Simulation summary

Compound & System & Method & H–O distance to the 2nd nearest O atom [angstrom] & k$_{stretch}$(H–O) for the 2nd closest O atom to H [eV/Å²] & H–O distance (3rd nearest O atom) [angstrom] & k$_{stretch}$(H–O) for the 3rd nearest O [eV/Å²] & 4th shortest H–O interatomic distance [angstrom] & Bond-stretching force constant k between H and its 4th closest O atom [eV/Å²] \\
\hline
baddeleyite-type hafnium oxide & H interstitial defect, charge -1 & r²SCAN & 2.16 & 3.0 & 2.16 & 3.6 & 2.23 & 2.9 \\